Computed values

With LDA, we obtain for a sheet of Mo2S3Se (+0.8% biaxial strain in its plane) (remark: doubtful) an ionization potential of 5.83 eV. With HSE06@PBE, we obtain for a sheet of BiSb3Se3Te3 (+2% uniaxial strain in its plane, at right angles to a shortest lattice vector) (remark: doubtful) an ionization potential of 5.69 eV. Calculations on a sheet of S2Zr with PBE yield an ionization potential of 6.68 eV. Calculations on a sheet of SnGeBi4Te8 (+1.2% biaxial strain in its plane) with r2SCAN yield an ionization potential of 5.21 eV.